First-principles data

| Formula | Space group | Case | Theory | Remark | Result |
|---|---|---|---|---|---|
| wurtzite AlN | P63mc | Ir on Al's site, charge +1, spin 1/2, about C1 symmetry, nucleus: N with 3 Al at 1.87 to 1.92 Å and 1 Ir at 1.97 Å, 1.97 Å from the atom with the most spin | r2SCAN on HSE06 geometries | - | Voronoi spin population of the atom 0.115 electrons |
| diamond cubic silicon | Fd-3m | nearest-neighbor In_Si–Pt_Si pair, charge 0, spin 1/2, about Cs symmetry, nucleus: Si with 4 Si at 2.35 to 2.36 Å, 3.76 Å from the atom with the most spin, mean of 2 alike | r2SCAN on HSE06 geometries | - | Voronoi spin population of the atom 0.027 electrons |
| monoclinic HfO2 | P21/c | C on O's site next to Lu on Hf's site, charge +2, spin 1/2, on the O site with 3 Hf at a mean 2.08 Å, about C1 symmetry, nucleus: Hf with 6 O at 2.03 to 2.28 Å and 1 C at 2.50 Å, 2.5 Å from the atom with the most spin | PBEsol on HSE06 geometries | - | Voronoi spin population of the atom 0.056 electrons |
| 4H-silicon carbide | P6_3mc | Ir_Si defect, 4H polytype, charge -2, spin 3/2, on the hexagonal site of Si, about C3v symmetry, nucleus: Ir with 4 C at 2.06 to 2.08 Å, part of the defect and with the most spin | hybrid DFT (HSE06) | - | Voronoi spin population of the atom 1.290 electrons; l = 0 projected spin population in the atom's PAW sphere 0.064 electrons; spin-up minus spin-down p occupation in the atom's PAW sphere 0.059 electrons; integrated d spin density inside the atomic PAW sphere 0.916 electrons |
| zinc-blende indium(III) phosphide | F-43m | In_P defect, charge +3, spin 1/2, about Cs symmetry, nucleus: P with 4 In at 2.56 to 2.60 Å, 3.31 Å from the atom with the most spin, mean of 2 alike | DD-PBE0 on HSE06 geometries | this charge is never the stable one | Voronoi spin population of the atom 0.075 electrons |
| sinoite (disilicon dinitride oxide) | - | Co_Si defect, charge +1, spin 3, about C1 symmetry, nucleus: Si with 1 O at 1.61 Å and 3 N at 1.71 to 1.75 Å, 3.09 Å from the atom with the most spin | hybrid DFT (HSE06) | - | Voronoi spin population of the atom 0.008 electrons; l = 0 projected spin population in the atom's PAW sphere -0.002 electrons; spin-up minus spin-down p occupation in the atom's PAW sphere -0.005 electrons; integrated d spin density inside the atomic PAW sphere 0.007 electrons |
| rutile titania | - | vanadium-on-Ti substitution, charge -1, spin 1, about D2h symmetry, nucleus: Ti with 6 O at 1.93 to 2.00 Å, 3.57 Å from the atom with the most spin, mean of 4 alike | hybrid DFT (HSE06) | - | Voronoi spin population of the atom 0.005 electrons; integrated d spin density inside the atomic PAW sphere 0.005 electrons |
| ordered Hf0.5Zr0.5O2 | Pc | nearest-neighbor N_O–Si_Hf pair, polar orthorhombic phase, Hf and Zr in alternate (001) planes, charge 0, spin 1/2, on the O site with 2 Hf and 1 Zr at a mean 2.11 Å, about C1 symmetry, nucleus: Hf with 6 O at 2.10 to 2.22 Å and 1 N at 2.25 Å, 2.25 Å from the atom with the most spin | r2SCAN on HSE06 geometries | this charge is never the stable one | Voronoi spin population of the atom -0.005 electrons |
| monoclinic ZrO2 | P21/c | Cl on O's site next to Sr on Zr's site, charge -2, spin 1/2, on the O site with 3 Zr at a mean 2.09 Å, about C1 symmetry, nucleus: Cl with 2 Zr at 2.45 to 2.49 Å, 2 O at 2.60 to 2.68 Å and 1 Sr at 2.74 Å, part of the defect, 2.49 Å from the atom with the most spin | r2SCAN on HSE06 geometries | - | Voronoi spin population of the atom 0.013 electrons |
| rutile SnO2 | P42/mnm | Ga on Sn's site next to Ta on Sn's site, charge +1, spin 1/2, about Cs symmetry, nucleus: Sn with 6 O at 2.03 to 2.21 Å, 2.21 Å from the atom with the most spin | DD-PBE0 on HSE06 geometries | - | Voronoi spin population of the atom -0.006 electrons |
| hafnium orthosilicate (HfSiO4) | I4_1/amd | nearest-neighbor B_Si–N_O pair, charge -1, spin 1/2, about Cs symmetry, nucleus: Si with 4 O at 1.62 to 1.63 Å, 4.12 Å from the atom with the most spin | hybrid DFT (HSE06) | - | Voronoi spin population of the atom 0.000 electrons |
| hexagonal La2O3 | P-3m1 | Si on La's site next to interstitial O, charge 0, spin 1/2, about C1 symmetry, nucleus: La with 7 O at 2.37 to 2.72 Å, 2.49 Å from the atom with the most spin | PBEsol on HSE06 geometries | this charge is never the stable one | Voronoi spin population of the atom 0.022 electrons |
| quartz (silicon dioxide) | P3_221 | nearest-neighbor S_O–V_Si pair, charge +1, spin 1/2, about C1 symmetry, nucleus: Si with 4 O at 1.59 to 1.64 Å, 2.99 Å from the atom with the most spin | hybrid DFT (HSE06) | this charge is never the stable one | Voronoi spin population of the atom 0.006 electrons; l = 0 projected spin population in the atom's PAW sphere -0.002 electrons; spin-up minus spin-down p occupation in the atom's PAW sphere 0.001 electrons; integrated d spin density inside the atomic PAW sphere 0.004 electrons |
| hexagonal gallium(III) nitride | - | nearest-neighbor Mn_Ga–F_i pair, charge 0, spin 3/2, about Cs symmetry, nucleus: F with 1 Mn at 1.82 Å and 2 Ga at 2.04 Å, part of the defect, 1.82 Å from the atom with the most spin | hybrid DFT (HSE06) | - | Voronoi spin population of the atom 0.003 electrons; spin-up minus spin-down p occupation in the atom's PAW sphere -0.015 electrons |
| bixbyite In2O3 | Ia-3 | Au on In's site, charge +1, spin 1/2, on the In site with 6 O at a mean 2.18 Å, about Ci symmetry, nucleus: In with 6 O at 2.12 to 2.27 Å, 3.38 Å from the atom with the most spin, mean of 2 alike | r2SCAN on HSE06 geometries | this charge is never the stable one | Voronoi spin population of the atom -0.001 electrons |
| zinc-blende gallium(III) phosphide | F-43m | Zr_Ga defect, charge -1, spin 1, about Td symmetry, nucleus: Zr with 4 P at 2.51 to 2.52 Å, part of the defect and with the most spin | PBEsol on HSE06 geometries | a mean over unlike nuclei or directions | Voronoi spin population of the atom 0.907 electrons |